DFT results

* C24H30O18P6Tb2 in No. 2: r2SCAN+rVV10 elastic constant (C44) 13.6 GPa, elastic constant (C55) 9.1 GPa, elastic constant (C66) 8.1 GPa, elastic constant (C14) -0.4 GPa, elastic constant (C15) 3.9 GPa, elastic constant (C16) -1.3 GPa